DFT results

Calculations on CH3NCHO adsorbed on Cu(111) with RPBE//rev-vdW-DF2 (remark: the same calculation in rev-vdW-DF2 missed its lab check) yield a formation energy (against CH4(g), NH3(g), H2O(g) and H2(g)) of 3.45 eV.